Computed values

- lutetium scandate (No. 194), (11-20)-oriented surface, 3.5 Å thick film: PBEsol electron affinity (EA) 2.3 eV
- hafnium(IV) nitride (No. 166), (11-20)-oriented surface, 6.8 Å thick film: HSE12 electron affinity (EA) 1.9 eV
- cadmium(II) iodide, 2D form: HISS electron affinity (EA) 3.5 eV
- Ba2Zn2PAsO (No. 8), (010)-oriented surface, 4.0 Å thick film: HSE06 electron affinity (EA) 2.2 eV